When the reaction [CHO2]* + Ru(tmm)(CO)3 → [CHO2]Ru(tmm)(CO)2* + CO (Ru(tmm)(CO)3 = tricarbonyl(trimethylenemethane)ruthenium) at a full inhibitor layer of HCOOH (bound by HCOOH → CHO2* + ½ H2; 7.6 per nm²) on bare ruthenium(0001) (1.57 nm² cell, gas at 10 Pa) is calculated with transition-state theory on optB88-vdW//r2SCAN+rVV10 (remark: not checked against measurements; an unconfirmed saddle; with estimated vibrations), the base-10 logarithm of the unimolecular rate constant from the adsorbed state in s⁻¹ at 250 °C is -8.5.

We ran HSE06 ΔSCF on r2SCAN geometries on an O atom (neighbours In at 2.17 Å (which has 6 O), In at 2.18 Å (5 O), In at 2.19 Å (5 O), In at 2.24 Å (6 O)) in amorphous multicomponent oxide with In, Ga and Zn cations in a mole ratio of 2:1:1 (defect-free, quenched sample 3) (remark: not checked against measurements; a learned potential made the glass) and found that its core-electron binding energy shift ΔCEBE of O 1s from the O mean in the defect-free film is -0.41 eV.

We ran ωB97M-V//ωB97X-D3(BJ) on the reactant complex of the gas-phase reaction HfCp2Cl2 + B(OH)(OSiH3)2 → Hf(OB(OSiH3)2)CpCl2 + CpH (singlet; second reactant: a molecular model of boron's hydroxyl; surface modeled: silica) (remark: not checked against measurements) and found that its H(298 K) − ΣH(free reactants, 298 K) is -32.7 kJ mol⁻¹.

We ran a collision-limit estimate on ωB97M(2)//PBE0-D3(BJ) on the gas-phase reaction LaCl3(OMe2) → LaCl3 + Me2O (remark: not checked against measurements) and found that its upper bound on log10(k∞/s⁻¹) at 200 °C is 4.7, its upper bound on log10(k∞/s⁻¹) at 300 °C is 7.0 and its upper bound on log10(k∞/s⁻¹) at 400 °C is 8.6.

When wurtzite-structure ZnO with 4.17% of its cation sites occupied by Sr (stress-free, one quasi-random Zn46Sr2O48 cell) is calculated with DFT-HSE06 (remark: not checked against measurements), the a-axis length is 3.278 angstrom and the c-axis lattice parameter is 5.250 angstrom.

When the Cu(i) defect in corundum (Al2O3) (charge 0, spin 1/2, about C1 symmetry, nucleus: O with 4 Al at 1.85 to 2.02 Å, 1.85 Å from the atom with the most spin) is calculated with DFT-HSE06 (remark: this charge is never the stable one), the ¹⁷O hyperfine coupling (A_xx + A_yy + A_zz)/3 is -28.8 MHz, the anisotropic part b of the ¹⁷O hyperfine interaction (A∥ = a_iso + 2b) is -2.08 MHz, the ¹⁷O quadrupolar coupling constant C_Q is 2.49 MHz, the EFG asymmetry parameter η is 0.47, the net unpaired spin inside the atomic Voronoi polyhedron is 0.015 electrons and the atomic s spin population ρ_s (PAW sphere) is 0.003 electrons.

When the Mo(Si) defect in 4H-SiC (4H polytype, quasi-cubic (k) Si site, charge +2, no free-carrier scattering, 1e20 defects/cm³, 300 K, relaxation-time approximation) is calculated with PBEsol (partly with r2SCAN force constants) + T-matrix and Boltzmann transport (remark: the same calculation in r2SCAN missed its lab check on dopants that give free carriers; the defect's scattering is probably a little low; from a small supercell, whose images affect the defect strongly), the frequency below which phonons carry 50% of the heat is 2.5 THz and the phonon MFP Λ at κ_cum/κ_L = 50% is 1400 nm.

When an O atom (bonded to 4 Ga; 3.84 Å from the defect) at interstitial H (charge +1; as a hydroxyl; nearest metals Ga at 2.2 Å, Ga at 2.3 Å, Ga at 2.6 Å, Ga at 2.9 Å and Ga at 2.9 Å) in amorphous-phase Ga2O3 is calculated with HSE06 on r2SCAN geometries (remark: such values missed their lab check; a learned potential made the glass; includes a lasting rearrangement of the glass), the C_Q (e²qQ/h) of ¹⁷O is -3.11 MHz.

We ran r2SCAN+rVV10 on AlMe2Cl adsorbed on α-cristobalite SiO2(101) with 4.9 single silanols per nm² (coverage 0.61 per nm², intact) (remark: this method missed its lab check) and found that its adsorption energy relative to half a free dimethylaluminum chloride molecule, [AlMe2Cl]2 is -0.73 eV.

When a Zn atom (neighbours O at 1.89, 1.98, 2.01 and 2.12 Å; nearest metal Zn at 2.80 Å) in amorphous ternary oxide containing gallium and zinc in a mole ratio of 1 to 1 (defect-free, quenched sample 2) is calculated with DFT-r2SCAN (remark: not checked against measurements; a learned potential made the glass), the initial-state Zn 1s core-level binding energy shift relative to the Zn average in the defect-free film is -0.03 eV.

We ran harmonic transition-state theory on rev-vdW-DF2 on the reaction CH2NH* → CH2N* + H* on Si-terminated C49-TiSi2(021) (axes a < c < b) (remark: this method missed its lab check on barriers) and found that its log₁₀(k_−1/s⁻¹), reverse step, per site with θ = 1 for each reacting adsorbate, T = 300 °C is 3.3 and its log10 of the fraction of gas-phase collisions with the surface that lead to reaction at 300 °C is 0.0.

When the P(O) defect in ferroelectric NbLiO3 (in the growth that favours it most, with chemical potentials relative to the elements of -0.66 eV for P and -3.46 eV for O) is calculated with r2SCAN with HSE06 band edges (remark: an unsure finite-size correction; not checked against measurements), the energy of formation for net charge +5 with the electron chemical potential at the VBM is -13.88 eV.

We ran PBE0-D3(BJ)//ωB97X-D3(BJ) on the gas-phase dissociative electron attachment e⁻ + SnCl3(SMe) → SnCl3⁻ + SMe (remark: not checked against measurements) and found that its minimum energy thermochemically required for the reaction at 0 K is -1.32 eV.

When Y/F co-substituted polar orthorhombic HfO2, Y at 6.25% of the cation sublattice and F at 3.12% of the anion sublattice (stress-free, one quasi-random Hf30Y2O62F2 cell, uniform polarization reversal with oxygen crossing the cation planes, through Pbcm) is calculated with DFT (LDA) (remark: the same calculation in r2SCAN+rVV10 missed its lab check; real films switch at far lower fields), the intrinsic coercive field from the maximum slope of the switching path, forward is 20.4 MV/cm and the E_c,int from the path's maximum slope, backward direction is 20.9 MV/cm.

We ran harmonic transition-state theory on rev-vdW-DF2 on CH3OH* → CH2OH* + H* on Rh(111) already carrying 3.0 × 10¹⁴ CH2CHCH2/cm² (1.01 nm² cell) (remark: this method missed its lab check on clean surfaces' barriers) and found that its log10(k_1/s⁻¹), forward step, T = 200 °C is 5.4, its log10(k_1/s⁻¹), forward step, T = 300 °C is 6.4, its log10(k_1/s⁻¹), forward step, T = 400 °C is 7.2 and its log₁₀(k_−1/s⁻¹), reverse step, per site with θ = 1 for each reacting adsorbate, T = 300 °C is 7.1.

When a free-standing (001) film of 4 cation layers cut from tetragonal (P42/nmc) Hf0.5Zr0.5O2 (indexed on a 3.6 × 3.6 × 5.2 Å cell, Hf and Zr in alternate planes, with 2 × (O replaced by 2 F) on each face per 26 Å² cell) is calculated with r2SCAN+rVV10 (remark: not checked against measurements; the film left that phase as it relaxed, and what it became depends on the search), the ECoN in cation layer 1 from the surface (mean of both sides) is 7.6 and the ECoN in cation layer 2 from the surface (mean of both sides) is 6.9.